Calculated properties

We ran rMS-RPBEl on the (010) surface of monoclinic Ag2HgGeS3Se (Cm) (d_slab = 7.9 Å) and found that its electron affinity is 4.3 eV.